Computed values

gas-phase dissociative ionization e⁻ + S(OH)(OEt) → S(OEt) + OH⁺ + 2 e⁻ by r2SCAN-D4//ωB97X-D3(BJ) (remark: not checked against measurements) => thermochemical threshold energy at 0 K 15.99 eV
As dangling bond (backed by two Ga and one As) near the interface of Al2O3 on As-terminated GaAs(001), 1.2 Å into the GaAs from interface 1, the upper As-terminated (001) face of GaAs against Al2O3, total charge 0, reaction: As• + H2 → As-H + H by HSE06 + transition-state theory with a kT/h prefactor (remark: one path at one site in one model; the dangling bond's spin starts on another atom; a route with other bond changes is lower; the released atom ends up bonded, not free; not checked against measurements) => log10 of the zero-point-corrected forward rate per second (at 125 °C) 4.9, log10 of the zero-point-corrected forward rate per second (at 400 °C) 8.4, log10 of the zero-point-corrected reverse rate per second (at 125 °C) 6.6, log10 of the zero-point-corrected reverse rate per second (at 400 °C) 9.4
reaction SiH2Cl2* → SiHCl2* + H* on Si-terminated CoSi2(111) precovered with 5.4 SiCl per nm², slab cell with a surface area of 1.12 nm² by r2SCAN+rVV10//rev-vdW-DF2 (remark: not checked against measurements) => reaction energy (each species adsorbed separately) -0.48 eV
the gas-phase ion-pair formation e⁻ + Mo(CO)3(CNMe) → Mo(CO)2(CNMe)⁻ + CO⁺ + e⁻, CNMe: methyl isocyanide by B2GP-PLYP-D3(BJ)//ωB97X-D3(BJ) (remark: not checked against measurements) => thermochemical threshold energy at 0 K 14.87 eV
decomposition of adsorbed CH<sub>2</sub>C to adsorbed CH<sub>2</sub> and adsorbed atomic carbon on Co/Si-terminated CoSi(100) by harmonic transition-state theory on RPBE//rev-vdW-DF2 => log10 of the forward rate constant in s⁻¹ (200 °C) -6.9, log10 of the forward rate constant in s⁻¹ (300 °C) -3.4, log10 of the forward rate constant in s⁻¹ (400 °C) -1.0
extra Ga atom at an interstitial site inside free-standing monolayer GaTe by HSE => most stable charge with Fermi level in mid gap 1 e, highest stable charge 1 e, lowest stable charge -1 e
metathesis reaction TaBr<sub>5</sub>(g) + SiH<sub>3</sub>N(CH<sub>3</sub>)<sub>2</sub>(g) → Ta(N(CH<sub>3</sub>)<sub>2</sub>)Br<sub>4</sub>(g) + SiH<sub>3</sub>Br(g) by PW6B95-D3(BJ)//ωB97X-D3(BJ) (remark: not checked against measurements) => reaction enthalpy at 298 K -35.3 kJ/mol
a-Al<sub>2</sub>O<sub>3</sub> with OH coverage of 7.2 nm⁻², surface O atom (bonded to Mo of the adsorbate; 2.0 Å above the adsorbate-free surface's top heavy atom) beside reacted MoF6 (split into F5MoO (with O from the slab, with no bond to the surface) and F (on Al)), at a coverage of 0.90/nm² by r2SCAN ΔSCF on r2SCAN+rVV10 geometries (remark: its lab check passed, but had no case like this; one small patch, and a learned potential made the glass; the surface is metastable, as it has a lower form; includes a rearrangement of the slab; other products may be lower; less sure, as electrons probably drifted into a level that the hole pulls down) => core-level O 1s binding energy (from the vacuum level of the adsorbate-free surface, calibrated to one measured line) 537.44 eV, core-level O 1s binding-energy shift (relative to the substrate's own line) 1.41 eV, final-state (screening) part of the O 1s shift (relative to the substrate's own line) -0.57 eV